[DFT-HSE06] m-zirconium(IV) oxide, complex formed by gallium at the zirconium position and niobium at the zirconium position, charge -1, spin 1/2, about C1 symmetry, nucleus: O with 1 Nb at 1.99 Å, 1 Zr at 2.03 Å and 1 Ga at 2.09 Å, 1.99 Å from the atom with the most spin: isotropic hyperfine interaction with the oxygen-17 nucleus = 3.61 MHz, axial component of the ¹⁷O hyperfine tensor, (A∥ − A_iso)/2 = -2.75 MHz, oxygen-17 quadrupole coupling constant (QCC) = 1.22 MHz, nuclear quadrupole coupling asymmetry η = 0.71, Voronoi atomic spin population ρ = 0.023 electrons, local s-channel spin population (PAW-sphere projection) = -0.001 electrons